Computed values

Formula, Symmetry, Case, Method, Remark, Result
orthorhombic AlInSr2S5, No. 36, hole carriers, HSE06 with spin–orbit coupling, -, 300 K Seebeck coefficient when doped to 1e+18 carriers per cubic centimeter 669 uV/K; 300 K Seebeck coefficient when doped to 1e+19 carriers per cubic centimeter 472 uV/K; 300 K Seebeck coefficient when doped to 1e+20 carriers per cubic centimeter 283 uV/K; 300 K Seebeck coefficient when doped to 1e+21 carriers per cubic centimeter 122 uV/K
triclinic Al2ZnB28, No. 1, -, r2SCAN with spin–orbit coupling, "The undoped crystal's own electrons and holes change the coefficient by 10 μV/K or more up to 10¹⁹ per cm³ at 900 K, and the second set's often at heavier doping and lower temperature too. Those values hang on the gap, and on giving electrons and holes the same relaxation time. r2SCAN usually makes a gap too narrow. HSE06 gives these bands a gap of 1.27 eV", Seebeck coefficient α at 600 K without doping -39 uV/K; Seebeck coefficient α at 900 K without doping -36 uV/K
monoclinic PdGeSeS2, No. 12, for T = 300 K, r2SCAN+rVV10, -, median heat-carrier MFP 54 nm; median group velocity of heat-carrying phonons 2.3 km s⁻¹; median relaxation time of heat-carrying phonons 19 ps
brannerite-type V2MnO6, No. 12, for T = 600 K, r2SCAN+U, -, median heat-carrier MFP 1.4 nm; median group velocity of heat-carrying phonons 3.1 km s⁻¹; median relaxation time of heat-carrying phonons 0.52 ps
KCrS2, R-3m, -, r2SCAN and HSE06, -, ε(0) 9.2
cubic MnF2, No. 205, for T = 300 K, r2SCAN+U, -, median heat-carrier MFP 5.0 nm; median group velocity of heat-carrying phonons 2.5 km s⁻¹; median relaxation time of heat-carrying phonons 2.0 ps
CoFeO4B warwickite, No. 62, -, r2SCAN+U and HSE06, -, maximum polar LO phonon wavenumber 1429 cm⁻¹
orthorhombic ZnSiAsP, No. 24, for T = 300 K, r2SCAN meta-GGA, -, 50% thermal conductivity accumulation frequency 49 cm⁻¹; 90% thermal conductivity accumulation frequency 89 cm⁻¹
rhombohedral OsSr3LiO6, No. 167, -, r2SCAN meta-GGA, -, centroid of the Li-projected phonon DOS 264 cm⁻¹; centroid of the Sr-projected phonon DOS 149 cm⁻¹; centroid of the Os-projected phonon DOS 192 cm⁻¹; centroid of the O-projected phonon DOS 390 cm⁻¹
orthorhombic HfAsS, No. 71, -, r2SCAN meta-GGA, -, ρa(300 K) 42 μΩ cm; b-axis resistivity at 300 K 240 μΩ cm; resistivity ρc at T = 300 K 500 μΩ cm
MgSbF5, P21/c, -, r2SCAN meta-GGA, -, average on-site force constant of Mg 172 N/m; average on-site force constant of Sb 293 N/m; average on-site force constant of F 106 N/m
monoclinic Rh2MnTe2Se2, No. 12, for T = 600 K, r2SCAN meta-GGA, "metallic, and in good metals electrons carry most of the heat; the lattice part leaves out scattering by electrons, so may be too high", "lattice contribution to the thermal conductivity along a within one grain of size 100 nm 0.94 W/(m·K); b-axis lattice thermal conductivity of a single 100 nm grain 2.0 W/(m·K); single-grain lattice thermal conductivity κl (c axis, 100 nm grain) 1.5 W/(m·K)"
monoclinic FePO4·H2O, No. 15, for T = 600 K, r2SCAN+U, -, "lattice contribution to the thermal conductivity along a within one grain of size 100 nm 3.3 W/(m·K); b-axis lattice thermal conductivity of a single 100 nm grain 2.7 W/(m·K); single-grain lattice thermal conductivity κl (c axis, 100 nm grain) 2.5 W/(m·K)"
rhombohedral InS, No. 166, hole carriers, r2SCAN with spin–orbit coupling, -, 600 K Seebeck coefficient when doped to 1e+18 carriers per cubic centimeter 557 uV/K; 600 K Seebeck coefficient when doped to 1e+19 carriers per cubic centimeter 360 uV/K; 600 K Seebeck coefficient when doped to 1e+20 carriers per cubic centimeter 174 uV/K; 600 K Seebeck coefficient when doped to 1e+21 carriers per cubic centimeter 50 uV/K
orthorhombic Zr3O3N2, No. 63, -, r2SCAN meta-GGA, -, temperature derivative of the valence band maximum energy at 300 K without thermal expansion 0.20 meV/K; fixed-lattice zero-point renormalisation of the valence band edge 200 meV; VB edge energy shift ΔEv at 300 K excluding lattice expansion 228 meV
BaFe4Sb2O12, I4/m, -, HSE06 hybrid DFT, -, clamped-ion dielectric permittivity ε(∞) 4.32; n 2.08; birefringence magnitude 0.118; below-gap reflectance 0.123; electronic part of the polarisability (αel) 29.9 Å³ per formula unit